DFT results

When KSrNbBiO6 (F-43m) is calculated with DFT-r2SCAN, the average DOS within approximately ±0.2 eV of the Fermi level is 0.170 states/eV per atom.
We ran DFT-PBEsol on Li2AgSn (Fm-3m) and found that its average DOS within approximately ±0.2 eV of the Fermi level is 0.285 states/eV per atom and its ⟨v_F⟩ is 10.80 10⁵ m/s.
When IrCoAl2 (P4/mmm) ([110] axis strained uniaxially by -2%) is calculated with DFT-PBEsol, the average DOS within approximately ±0.2 eV of the Fermi level is 0.337 states/eV per atom, the ⟨v_F⟩ is 3.673 10⁵ m/s, the spin polarization near the Fermi level is 15.11 %, the maximum local spin moment is 0.190 μB, the elastic strain energy is 5.543 meV atom⁻¹ and the uniaxial stress σ (positive in tension) is -6.943 GPa.
We ran DFT-PBEsol on HgTiNSb (P3m1) (remark: doubtful) and found that its average DOS within approximately ±0.2 eV of the Fermi level is 0.144 states/eV per atom.
We ran DFT-PBEsol on CaNiGeH (P4/nmm) and found that its average DOS within approximately ±0.2 eV of the Fermi level is 0.356 states/eV per atom.
When ZnCNi3 (Pm-3m) (on the lattice of MgCNi3) is calculated with DFT-PBE, the average DOS within approximately ±0.2 eV of the Fermi level is 0.862 states/eV per atom and the maximum local spin moment is 0.000 μB.
When InBP2 (P3m1) (on the lattice of GaBP2) is calculated with DFT-PBEsol, the average DOS within approximately ±0.2 eV of the Fermi level is 0.200 states/eV per atom and the ⟨v_F⟩ is 3.779 10⁵ m/s.
When Pd3AgCuIn (P3m1) is calculated with LDA (VWN), the average DOS within approximately ±0.2 eV of the Fermi level is 0.362 states/eV per atom.
We ran DFT-PBE on R8 germanium (-0.75% isotropic strain within the (11-20) plane) and found that its average DOS within approximately ±0.2 eV of the Fermi level is 0.128 states/eV per atom.
When ordered Zr0.5Ti0.5Si (Pmn21) is calculated with DFT (LDA) (remark: doubtful: the average over energy may be far from the value at the Fermi level itself, and can even change the other way), the average DOS within approximately ±0.2 eV of the Fermi level is 0.308 states/eV per atom.
When ZrN (zirconium nitride) (P63/mmc) (at the lattice parameters of TaN) is calculated with DFT (LDA), the average DOS within approximately ±0.2 eV of the Fermi level is 0.452 states/eV per atom and the ⟨v_F⟩ is 5.415 10⁵ m/s.
When NbMoCo4 (F-43m) (+3% [111] uniaxial strain, lateral dimensions fixed) is calculated with DFT-PBEsol, the average DOS within approximately ±0.2 eV of the Fermi level is 1.785 states/eV per atom and the uniaxial stress σ (positive in tension) is 11.89 GPa.
We ran DFT (LDA) on Nb2SiC (P4/mmm) and found that its average DOS within approximately ±0.2 eV of the Fermi level is 0.530 states/eV per atom and its ⟨v_F⟩ is 5.612 10⁵ m/s.
When Ge2V3C3Sn2 (P3m1) is calculated with MS2, the average DOS within approximately ±0.2 eV of the Fermi level is 0.560 states/eV per atom, the spin polarization near the Fermi level is 18.26 % and the maximum local spin moment is 1.865 μB.
We ran r2SCAN+rVV10 on IrCu2Al (R3m) (pressurized to 7.5 GPa) and found that its average DOS within approximately ±0.2 eV of the Fermi level is 0.415 states/eV per atom.
We ran DFT-PBEsol on Pt3Fe2Ni (Pmm2) (on the lattice of Mn3Fe2Ni) and found that its average DOS within approximately ±0.2 eV of the Fermi level is 1.089 states/eV per atom, its spin polarization near the Fermi level is 28.65 % and its maximum local spin moment is 1.879 μB.
We ran DFT-PBEsol on TaTiRu3Co3 (P4mm) (-1% isotropic strain within the (001) plane) and found that its average DOS within approximately ±0.2 eV of the Fermi level is 1.151 states/eV per atom, its elastic strain energy is 2.927 meV atom⁻¹ and its average in-plane stress (tensile positive) is -3.581 GPa.
We ran WC on LaGaGe (P-6m2) (remark: doubtful) and found that its average DOS within approximately ±0.2 eV of the Fermi level is 0.280 states/eV per atom.
When RhAuPb4 (I422) ([110] axis strained uniaxially by +1.6%) is calculated with DFT-PBEsol, the average DOS within approximately ±0.2 eV of the Fermi level is 0.520 states/eV per atom, the elastic strain energy is 1.057 meV atom⁻¹ and the uniaxial stress σ (positive in tension) is 0.932 GPa.
When Fe4Co3Ni (I4/mmm) (-2.4% isotropic strain within the (100) plane) is calculated with DFT-PBE, the average DOS within approximately ±0.2 eV of the Fermi level is 1.019 states/eV per atom, the spin polarization near the Fermi level is -70.70 %, the maximum local spin moment is 2.739 μB, the elastic strain energy is 15.65 meV atom⁻¹ and the average in-plane stress (tensile positive) is -9.516 GPa.
When SbTe (Fm-3m) (started as rocksalt) is calculated with DFT (LDA), the average DOS within approximately ±0.2 eV of the Fermi level is 0.640 states/eV per atom and the relative total energy (P-3m1 phase taken as zero) is 107.4 meV atom⁻¹.
When ordered NiSi0.5Ge0.5 (Pmc21) ([010] axis strained uniaxially by -2.25%) is calculated with DFT-PBE, the average DOS within approximately ±0.2 eV of the Fermi level is 0.282 states/eV per atom, the elastic strain energy is 2.556 meV atom⁻¹ and the uniaxial stress σ (positive in tension) is -2.687 GPa.
We ran DFT (LDA) on CdI2-type iron(II) bromide (P-3m1) (at the lattice parameters of CoBr2) and found that its average DOS within approximately ±0.2 eV of the Fermi level is 1.271 states/eV per atom, its ⟨v_F⟩ is 0.823 10⁵ m/s, its spin polarization near the Fermi level is -100 % and its maximum local spin moment is 3.328 μB. In the lab, unstrained FeBr2 (hexagonal, P-3m1) shows an ordered moment of 4.4 μB (for Fe, neutron diffraction).
When β-cobalt aluminide is calculated with PW91, the average DOS within approximately ±0.2 eV of the Fermi level is 0.430 states/eV per atom, the ⟨v_F⟩ is 2.850 10⁵ m/s, the Voigt–Reuss–Hill shear modulus is 107.9 GPa, the VRH Young's modulus is 270.0 GPa, the single-crystal elastic constant C11 is 280.2 GPa and the single-crystal elastic constant C12 is 131.0 GPa. As measured, it has a Young's modulus of 294 GPa (B2).
We ran DFT-PBE on PbSnNb2O6 (P4/mmm) and found that its average DOS within approximately ±0.2 eV of the Fermi level is 0.408 states/eV per atom.
We ran r2SCAN+rVV10 on MoReS4 (P-6m2) (at 3 GPa) and found that its average DOS within approximately ±0.2 eV of the Fermi level is 0.390 states/eV per atom, its spin polarization near the Fermi level is 50.08 % and its maximum local spin moment is 0.699 μB.
We ran DFT (LDA) on WNbS3Te (P3m1) and found that its average DOS within approximately ±0.2 eV of the Fermi level is 0.859 states/eV per atom.
We ran DFT-r2SCAN on NbMoS3Se (P3m1) and found that its average DOS within approximately ±0.2 eV of the Fermi level is 0.445 states/eV per atom.
When ordered Hf0.5Ti0.5VSi2 (Pm) is calculated with DFT-PBEsol, the average DOS within approximately ±0.2 eV of the Fermi level is 0.634 states/eV per atom.
We ran rev-vdW-DF2 on B1 silicon carbide and found that its average DOS within approximately ±0.2 eV of the Fermi level is 0.147 states/eV per atom, its relative total energy (Pmm2 phase taken as zero) is -322.3 meV atom⁻¹ and its ⟨v_F⟩ is 4.795 10⁵ m/s.
We ran DFT-r2SCAN on ScTaGe2Te2 (P4mm) and found that its average DOS within approximately ±0.2 eV of the Fermi level is 0.227 states/eV per atom.
When WVGeSi3 (Cm) is calculated with optB88-vdW, the average DOS within approximately ±0.2 eV of the Fermi level is 0.352 states/eV per atom.